Within HSE06 on r²SCAN+rVV10 geometries, an m-Hf0.5Zr0.5O2 (100) slab in vacuum (P21/c, 6 cation layers) (plane-by-plane Hf/Zr ordering, uncovered surfaces) (remark: this method missed its lab check; the k-mesh can miss a band edge) is found to have an average bulk-referenced IP of the two surfaces of 8.57 eV.
Within r²SCAN+rVV10, an m-HfO2 (-101) slab in vacuum (P21/c, 16 cation layers) (zero adsorbate coverage) (remark: the same calculation in HSE06 missed its lab check; the k-mesh can miss a band edge) is found to have an average bulk-referenced IP of the two surfaces of 6.98 eV.